First-principles data

Crystal, Symmetry, Case, Method, Remark, Surface energy [J m⁻²]
intermetallic Ta₂Nb(1 0 0), I4/mmm, film thickness 8.2 Å, r2SCAN meta-GGA, -, 2.59
intermetallic YCoSn(1 0 0), Pnma, film thickness 10.8 Å, r2SCAN meta-GGA, -, 1.46
Pd5Ag, Cmmm, "(010) surface, 17.6 Å film", EAM (force field), -, 1.72
MgScCu2, P63/mmc, "(10-10) surface, 3.8 Å film", r²SCAN+rVV10, -, 1.84
lead cadmium tin telluride (Pb₃CdSnTe₅), Cm, "(0 1 0)-oriented surface, film thickness 9.0 Å", DFT (PBEsol), -, 0.28
ordered Hf₁.₅Ti₀.₅Pd(1 1 0), P4mm, film thickness 9.1 Å, MACE-MPA-0 (machine-learned potential), -, 1.62
La₂OS₂(0 1 0), Cmc2₁, film thickness 22.9 Å, DFT-LDA, doubtful: it includes the strain energy of another functional's geometry, 0.91
intermetallic Au₂Al(1 1 0), Cmc2₁, film thickness 9.6 Å, AM05, doubtful: it includes the strain energy of another functional's geometry, 1.33
intermetallic MgYNi₂Ga₂(112̄0), P3̄m1, film thickness 4.2 Å, r2SCAN meta-GGA, -, 1.38
SrSiO₃(0 1 0), Pna2₁, film thickness 16.9 Å, DFT (PBEsol), -, 0.59
SrGeOSe₂(1 0 0), P2₁2₁2₁, film thickness 7.0 Å, SevenNet-l3i5+D3(BJ) (machine-learned potential), -, 0.54
Ta4W5Mo, P4/mmm, "(110) surface, 4.5 Å film", DFT (PBEsol), -, 3.23
In₂AlAs₂Sb(0 1 0), Cm, film thickness 8.6 Å, HSE06 hybrid DFT, -, 0.51
InNiBi, F-43m, "(110) surface, 11.2 Å film", DFT-LDA, -, 0.87
intermetallic V₂Ru(0 0 1), Cmcm, film thickness 8.4 Å, MACE-MPA-0 (machine-learned potential), -, 2.44
GePbC(112̄0), P3̄m1, film thickness 5.8 Å, r2SCAN meta-GGA, -, 0.82